Computed values

According to GW (G0W0@PBE), an ultrathin sheet of InAlS2Se in #36 (1 monolayer) has a computed minimum vertical band gap of 3.647 eV.
According to PBEsol+DMFT, RhPt2Al4 in R-3m has a largest long-lived d-shell local moment in the paramagnetic state of 0.000 μ_B, a largest instantaneous d-electron local moment of 1.116 μ_B and a quasi-particle mass in units of the bare band mass of 1.017.
According to optB86b-vdW, MgScRhPd in #216 (remark: doubtful: it includes the strain energy of another functional's geometry) has a formation enthalpy of -0.82 eV atom⁻¹.
At the GGA-PBEsol level, Ti2MoAl in #123 shows a Debye characteristic temperature from elastic data of 435.3 K.
According to SOGGA, a neutral missing Sr atom in SrRh2Sn2 in #129 (calculated in a cell of 30 atoms) has a DOS near E_F (about ±0.4 eV) of 0.560 states/eV per atom.
According to GGA-PBEsol, the (010) surface of K2Ti2O5 in C2/m (3.8 Å film) has a surface energy σ of 0.50 J m⁻².
At the r²SCAN level, a sheet of Hf2ZrS3Se3 in P31m (1 layer) shows a computed minimum vertical band gap of 1.801 eV.
According to GGA-PBEsol, P substituting for Sb in Fr2RbSb in P63/mmc (1 in 8) has a DOS near E_F (about ±0.4 eV) of 0.664 states/eV per atom.
At the GGA-PBEsol level, Ga2Al8P4SbAs5 in #5 shows a formation enthalpy of -0.41 eV atom⁻¹.
According to r²SCAN, the (110) surface of TiAu2Al in P4/mmm (6.5 Å film) has a surface energy σ of 1.21 J m⁻².
At the r²SCAN level, neutral antisite Ta on the Ni sublattice (site 2 of 5) in TaNi14Zn in #123 (calculated in a cell of 32 atoms) shows a DOS near E_F (about ±0.4 eV) of 0.837 states/eV per atom, a spin polarization around the Fermi energy of -61.99 % and a maximum spin magnetic moment on a single atom of 0.980 μ_B.
According to r2SCAN-L, a neutral Au vacancy in LaPdAuAg in R3m (32-atom cell, from the pure elements) (remark: doubtful: it includes the strain energy of another functional's geometry) has a defect formation energy of 1.22 eV.